amorphous SiO2 surface model (OH coverage = 4.1 nm⁻²), band of the Si-O stretch of OH bonded to Si (mixed with the antisymmetric Si-O stretch of OH bonded to Si; bend of OH bonded to Si; the higher in wavenumber of 2 such; one mode per cell), 1.5 nm² cell / rev-vdW-DF2 (remark: not checked against measurements; one small patch, and a learned potential made the glass) / infrared intensity (per cell, field normal to the surface) 0.2 km/mol